aluminum solute at the Σ11[1-10](113) symmetrical tilt grain boundary in face-centered cubic rhodium (X_Rh substitutional at the GB, distance to GB plane 1.3 Å, one X atom per 0.84 nm²) was studied in r2SCAN (remark: this method missed its lab check), where its E<sub>seg</sub> relative to a substitutional site in bulk Rh (negative if bound) equals -0.10 eV.